Simulation summary

Crystal	System	Method	Remark	Sole stable charge state within the Si$_{0.75}$Ge$_{0.25}$ band gap [e]
O vacancy with added 2 H near the interface of HfO2/SiO2 on Si0.75Ge0.25(001) strained to Si	0.1 Å inside the amorphous SiO$_{2}$ layer, measured from interface 1 with the upper (001) face of Si$_{0.75}$Ge$_{0.25}$	HSE06	one site in one model; shallow levels aren't counted	0.00
regular silicon-silicon bond near the interface of SiO$_{2}$ on Si$_{0.75}$Ge$_{0.25}$(001) biaxially strained to match silicon	z = 1.4 Å into Si$_{0.75}$Ge$_{0.25}$, with z = 0 at interface 1, site surrounded by 1 O and 3 Si nearest neighbours	HISS	one site in one model; shallow levels aren't counted	0.00